Calculated properties

Task: estimate the RPBE on r2SCAN geometries result for Au solute in ruthenium silicide RuSi in Pm-3m (element-rich limits at μi = μi(pure element) or where a vacancy formation energy reaches zero, other compounds neglected) (remark: not checked against measurements; this route is in doubt).
Answer: equilibrium Ea for interstitial diffusion from the ground-state site, Ru-rich 6.80 eV and equilibrium Ea for interstitial diffusion from the ground-state site, Si-rich 6.66 eV

Task: estimate the r2SCAN result for an In atom (bonded to 6 O at 2.09 to 2.24 Å) in In-Ga-Zn oxide (amorphous, 4:1:1 metal atomic ratio) (no defects, quench #6) (remark: such values missed their lab check, which had only other elements; a learned potential made the glass).
Answer: ¹¹⁵In C_Q 74 MHz and quadrupole asymmetry parameter η 0.83

Task: estimate the ωB97M-V/SMD//B3LYP-D4 result for the third intermediate along the aqueous HF2⁻ etching pathway of silicon nitride, modeled as Si-N bond cleavage in the Si(NHSiH3)(OH)2-NHSiH3 cluster (3 further explicit waters, etchant at 1 mol/L, associative path; at this point: adduct).
Answer: Si-N Wiberg bond order (bond to the leaving group) 0.39, charge of the central Si in Knizia's intrinsic atomic orbital scheme 1.84 e, IAO charge on the leaving N -0.95 e and WBI of the newly formed Si–F bond 0.49

Task: estimate the RPBE//r2SCAN+rVV10 result for the reaction CoCp(CO)2 → Co(C5H5)(CO)* + CO (neutral ligand's displacement) on m-HfO2(-111) surface with mixed hydroxylation, 2.3 bridging and 2.3 terminal OH per nm² (surface cell area 1.31 nm²) (remark: not checked against measurements; a spin crossing wasn't calculated; its electronic state is in doubt; the barrier may be largely the molecule's release from another site).
Answer: activation barrier from the adsorbed state 1.38 eV, ETS − E(separated reactants) 1.85 eV and reverse barrier height with respect to the products in their adsorbed state 0.19 eV

Task: estimate the LC-ωPBE-D3(BJ)/SMD//B3LYP-D4 with no outer waters result for [Ga(H2O)6]³⁺(aq) + C8H4O4²⁻(aq) ⇌ [Ga(C8H4O4)(H2O)4]⁺(aq) + 2 H2O (ligand, in any protonation state: phthalate) (remark: the same calculation in ωB97M-V/SMD missed its lab check; the method's mean absolute error on like measurements is 10.4 log units).
Answer: log10 of the complex formation constant at 25 °C 21.8

Task: estimate the ωB97X-D3(BJ) result for the reactant complex (RC) for the ligand-exchange reaction TaH2F3 + SiH4 → TaH3F2 + SiH3F in the gas phase (multiplicity: singlet).
Answer: entropy minus the summed entropies of the isolated reactants, all at 1 bar and 298 K -133.8 J/(mol K), Ta–Si distance for the extra bond between the two reactants 3.07 angstrom, Mayer bond order (MBO) of the additional Ta–Si bond linking the reactants 0.26, H–Si distance for the extra bond between the two reactants 2.24 angstrom, Mayer bond order (MBO) of the additional H–Si bond linking the reactants 0.12 and net Hirshfeld charge on the first reactant moiety -0.09 e

Q: What does r2SCAN give for a Zn atom (with a share of the trapped electrons; neighbours O at 1.95, 1.98 and 2.03 Å; nearest metal Zn at 2.48 Å; 2.08 Å from the defect) at an O vacancy (charge 0; the missing O was bonded to 1 Ga and 3 Zn; nearest metals Zn at 1.4 Å, Zn at 1.8 Å, Zn at 2.1 Å, Ga at 2.2 Å and Ga at 3.5 Å) in amorphous Ga-Zn mixed oxide with a molar Ga-to-Zn ratio of 1:1 (remark: not checked against measurements; a learned potential made the glass; with the core hole its sign may differ)?
A: The initial-state Zn 1s core-level binding energy shift relative to the Zn average in the defect-free film is 0.54 eV and the ΔEB(Zn 1s, initial state) with respect to the same site in the defect-free cell is 0.30 eV.

Task: estimate the r2SCAN+rVV10 result for an unsupported 8-cation-layer ZrO2 (210) slab cleaved from the antipolar Pbca phase (orientation given for a 10.1 × 5.3 × 5.1 Å bulk cell, each surface carrying 3 adsorbed H2O per 74 Å²) (remark: not checked against measurements).
Answer: average Bader charge on the cations of cation plane 1, counting inwards from the surface (mean of the two sides) 2.66 e, average Bader charge on the cations of cation plane 2, counting inwards from the surface (mean of the two sides) 2.69 e, average Bader charge on the cations of cation plane 3, counting inwards from the surface (mean of the two sides) 2.68 e and average Bader charge on the cations of cation plane 4, counting inwards from the surface (mean of the two sides) 2.68 e

Q: What does PW6B95-D3(BJ)//ωB97X-D3(BJ) give for the gas-phase silylation Ni(Me-amd)2 + SiH4 → Ni(Me-amd)(SiH3) + HMe-amd (HMe-amd: N,N'-dimethylacetamidine, Me-amd: N,N'-dimethylacetamidinate) (remark: not checked against measurements; the saddle lies below the separated products)?
A: The ΔH‡(298 K) relative to separated reactants on the triplet surface is 84.6 kJ mol⁻¹.

Q: What does DD-PBE0 on HSE06 geometries give for the Pt_Si-Se_Si associate in diamond cubic Si in Fd-3m (charge +1, spin 1/2, about C1 symmetry, nucleus: Si with 1 Pt at 2.32 Å and 3 Si at 2.33 to 2.41 Å, 2.32 Å from the atom with the most spin) (remark: sensitive to the k-mesh)?
A: The integrated spin magnetization in the atom's Voronoi volume is 0.092 electrons.

Q: What does LAK on r2SCAN geometries give for a Zn atom (bonded to 4 O; 3.41 Å from the defect) at an O vacancy (charge +2; the missing O was bonded to 2 Ga and 1 Zn; nearest metals Ga at 2.3 Å, Ga at 2.5 Å, Ga at 2.6 Å, Zn at 3.1 Å and Ga at 3.4 Å) in amorphous Ga-Zn oxide (Ga:Zn = 2:1) (remark: such values missed their lab check; a learned potential made the glass)?
A: The ⁶⁷Zn NMR quadrupolar coupling parameter C_Q is 10.5 MHz.

Q: What does r2SCAN give for an extra Pt atom in amorphous W36Si14N50 (relaxed from the largest voids, mean over sites) (remark: a learned potential made the glass)?
A: The Bader partial charge of platinum at the transition state of the lowest-activation-energy hop is -0.54 e, the Bader volume of Pt at the transition state of the easiest hop is 21.2 Å3, the local moment on the Pt atom at the top of the lowest migration barrier is 0 μB and the dNN(Pt) at the saddle point of the lowest-barrier hop is 2.12 angstrom.

Q: What does r2SCAN ΔSCF on r2SCAN+rVV10 geometries give for a surface Ge atom (bonded to 3 Ge, and to N of the adsorbate; 0.6 Å below the adsorbate-free surface's top heavy atom; one of 2 alike) beside intact adsorbed SiH(NMe2)3 on clean Ge(100)-p(2×2) with buckled dimers (0.78 nm⁻² coverage) (remark: its lab check passed, but had no case like this; a 3p hole stands in for the 3d one)?
A: The Ge 3d5/2 BE (vs. E_vac of the adsorbate-free surface, one-point calibration to experiment) is 34.28 eV, the germanium 3d5/2 core-electron binding energy shift (ΔCEBE) from the same level in the substrate is 0.49 eV, the initial-state component of the Ge 3d5/2 binding energy shift with respect to the substrate line is 0.39 eV and the final-state relaxation term in BE(Ge 3d5/2) − BE(substrate Ge 3d5/2) is 0.10 eV.

Task: estimate the B3LYP-D4/C-PCM result for the H2O2/NH3(aq) oxidation of the Si-H bond of Si(OH)-H at the edge of an H-passivated 10-Si-atom cage cut from bulk silicon, mimicking (100) silicon (3 extra waters included explicitly, relative to the preassociated etchant at 1 M, multistep oxidation path) (remark: this method missed its lab check).
Answer: free energy rise between the two structures that determine the ωB97M-V barrier (25 °C) 73.9 kJ mol⁻¹

Q: What does rev-vdW-DF2 give for an ordered monolayer of the sulfonic acid C10H5F17O3S (R-SO3H → RSO3* + ½ H2, R = 1H,1H,2H,2H-perfluorodecyl) on bare Pt(111) (3.75 molecules per nm², 1 per cell) (remark: not checked against measurements; includes a rearrangement of the surface)?
A: The average reaction energy per adsorbate (uncoated surface and gas as reference, negative = favourable) is -1.06 eV and the energy change per unit area on reaction of the gas with the uncoated surface (negative if energy is released) is -4.0 eV/nm².

Task: estimate the transition-state theory with Eckart tunneling on PBE0-D3(BJ)//ωB97X-D3(BJ) result for the gas-phase silylation YCp3 + SiH4 → Y(SiH3)Cp2 + CpH (remark: not checked against measurements).
Answer: log10 rate constant (cm3 molecule-1 s-1, 100 °C, high-P limit) -27.5, log10 rate constant (cm3 molecule-1 s-1, 200 °C, high-P limit) -24.3, log10 rate constant (cm3 molecule-1 s-1, 300 °C, high-P limit) -22.3 and log10 rate constant (cm3 molecule-1 s-1, 400 °C, high-P limit) -20.8

Q: What does r2SCAN+rVV10 give for NbOI2-structured monolayer TaOI2 (relaxed from a polar start) (remark: not checked against measurements; it has no polar well)?
A: The geometric thickness (between the outermost planes of atomic centers) is 4.63 angstrom.

Q: What does r2SCAN+rVV10 give for Mn on Bi's site in rhombohedral Bi2Te3 in R-3m?
A: The unpaired-spin count for q = 0 is 4, the unpaired-spin count for q = -1 is 5, the Mn local moment for q = 0 (PAW sphere) is 4.08 μB and the Mn local moment for q = -1 (PAW sphere) is 4.40 μB.

Q: What does ωB97M-V/SMD//B3LYP-D4 give for the cleavage of the Al–N bond by aqueous HF2⁻ in the AlF2(H2O)-NHAl(OH)2(H2O) cluster model of AlN (1 M etchant, 3 more waters treated explicitly, bond from the metal to the incoming group forms first) (remark: this method missed its lab check; includes the metal's uptake of water; the metal may hold too few waters; forms with a further bridge, which can be much lower, were left out)?
A: The Eel(reactant complex) − Eel(separated reactants) is -102.6 kJ mol⁻¹, the ΔE‡_el (separated reactants → TS1, Al-F bond formation) is -86.7 kJ mol⁻¹, the ΔEel(INT1, bond intact, new non-aqua ligand on the metal) vs. separated reactants is -115.6 kJ mol⁻¹, the electronic energy of TS2 (Al–F bond formation) relative to separated reactants is -99.6 kJ mol⁻¹, the second-intermediate electronic energy (bond not yet cleaved, incoming non-water group coordinated to the metal, zero at infinitely separated reactants) is -151.7 kJ mol⁻¹ and the TS3 electronic energy (Al-N bond breaks, vs. free reactants) is -107.0 kJ mol⁻¹.

Task: estimate the rev-vdW-DF2 result for C2H2 on the Al-terminated (10-11) surface of Ni2Al3 (remark: this method missed its lab check).
Answer: E_ads (negative if bound) -2.91 eV and formation energy referenced to gas-phase CH4 and H2 1.60 eV

Q: What does r2SCAN on HSE06 geometries give for the Al_Ge-Ga_Ge associate in tetragonal GeO2 (charge -1, spin 1/2, about Cs symmetry, nucleus: Ga with 6 O at 1.89 to 2.05 Å, part of the defect, 2.05 Å from the atom with the most spin) (remark: the isotropic part lacks core polarization; in a test radical the isotropic part was over 25% off the all-electron value)?
A: The isotropic hf interaction constant a of ⁶⁹Ga is -40.3 MHz and the b(⁶⁹Ga) (axial hf term, A∥ = a + 2b) is -0.75 MHz.

Task: estimate the r2SCAN result for an O atom (bonded to 3 In; 3.35 Å from the defect) at an O vacancy holding two H (charge 0; as two H on metals; the missing O was bonded to 4 In; nearest metals In at 1.7 Å, In at 2.4 Å, In at 2.4 Å, In at 2.8 Å and Zn at 3.7 Å) in amorphous In-Zn oxide (In:Zn = 2:1) (remark: such values missed their lab check; a learned potential made the glass; includes a lasting rearrangement of the glass).
Answer: C_Q(¹⁷O) 6.13 MHz and quadrupole asymmetry parameter η 0.39

Q: What does PBEsol on HSE06 geometries give for interstitial Co in alpha-Al2O3 in R-3c (charge +2, spin 3/2, about Ci symmetry, nucleus: Al with 6 O at 1.81 to 2.08 Å, 2.84 Å from the atom with the most spin, mean of 2 alike) (remark: the isotropic part lacks core polarization)?
A: The ²⁷Al isotropic hyperfine coupling constant is 1.45 MHz and the ²⁷Al anisotropic hyperfine constant b (A∥ = a + 2b) is 0.85 MHz.

Task: estimate the LAK on r2SCAN geometries result for an O atom (bonded to 3 Ga; 3.41 Å from the defect) at an O vacancy (charge +2; the missing O was bonded to 4 Ga; nearest metals Ga at 2.1 Å, Ga at 2.1 Å, Ga at 2.3 Å, Ga at 2.4 Å and Ga at 3.1 Å) in amorphous Ga2O3 (remark: such values missed their lab check; a learned potential made the glass).
Answer: C_Q(¹⁷O) 5.36 MHz

Q: What does HSE06 ΔSCF on r2SCAN geometries give for C on O's site next to Ga on Hf's site in HfZrO4 in Pc (polar orthorhombic phase, Hf and Zr in alternate (001) planes, charge -3, on the O site with 2 Hf at 2.12 to 2.24 Å and 2 Zr at 2.15 to 2.26 Å, atom: C with 1 Ga at 1.94 Å, 2 Zr at 2.15 to 2.19 Å and 1 Hf at 2.18 Å, part of the defect) (remark: such values missed their lab check)?
A: The C 1s core-level shift with respect to C_O in the -2 charge state is 0.24 eV.

Task: estimate the PBEsol result for the band of the Si-O stretch of O bonded to Hf and Si (mixed with the Hf-O stretch of O bonded to Hf and Si; motion of the slab's own bonds; one mode per cell) at the reacting site after the step O-HfCl3* + HCOOH → O-HfCl2(O2CH)* + HCl (earlier: HfCl4 binds at O-H and loses Cl as HCl) on hydroxylated α-cristobalite SiO2(101) (single silanols, 4.9 OH/nm²) (1.6 nm² supercell) (remark: another conformer than in r2SCAN+rVV10; the product may have lower forms).
Answer: bond length averaged over the stretching bonds 1.626 angstrom

Q: What does CCSD(T)//ωB97X-D3(BJ) give for the gas-phase dissociative ionization e⁻ + SbH2(OSiMe3) → SbH2⁺ + OSiMe3 + 2 e⁻ (remark: not checked against measurements)?
A: The Eth (thermochemical, 0 K) is 12.11 eV.

Task: estimate the HSE06 on r2SCAN geometries result for a Ga atom (bonded to 4 O at 1.82 to 1.87 Å) (the higher in coupling of 2 such) in In-Ga-Zn oxide (amorphous, 1:3:6 metal atomic ratio) (no defects, quench #8) (remark: such values missed their lab check; a learned potential made the glass).
Answer: C_Q(⁷¹Ga) 12.3 MHz

Q: What does DD-RSH-CAM give for the point defect Ru_i in tungsten oxide WO3 in P2_1/c (remark: a lower state may be missing; a further charge may be stable; this method missed its lab check)?
A: The maximum stable charge state, q_max is 6 e and the lowest thermodynamically stable charge state is 0.00 e.

Q: What does r2SCAN+rVV10 give for HfO2 in the polar orthorhombic Pca2_1 structure with La replacing 12.5% and Si replacing 6.25% of the cations, charge-balanced by vacancies on 3.12% of the O sites (no applied stress, one SQS realization with cell contents Hf26La4Si2O62)?
A: The theoretical density is 9.420 g/cm3 and the effective polar-mode frequency is 277 1/cm.

Q: What does HISS give for C_Si + H near the SiO2/4H-SiC interface on the (11-20) face (distance 0.9 Å from interface 1 into 4H-SiC) (remark: one site in one model; not checked against measurements)?
A: The passivation reaction energy referenced to H2 molecules, with the Fermi level at midgap of 4H-SiC (negative = exothermic) is -0.44 eV.

Task: estimate the DD-PBE0 + transition-state theory with r2SCAN prefactors result for interstitial O in amorphous In-Ga-Zn oxide (In:Ga:Zn = 1:1:2) (mean over sites) (remark: a learned potential made the glass; not checked against measurements; it may sooner change its charge at most sites; a lower hop is often missed).
Answer: lg of the lowest-barrier O-O bond exchange rate to another O pair in s⁻¹, charge 0, at 100 °C -7.1, lg of the lowest-barrier O-O bond exchange rate to another O pair in s⁻¹, charge 0, at 250 °C -1.3 and lg of the lowest-barrier O-O bond exchange rate to another O pair in s⁻¹, charge 0, at 400 °C 1.9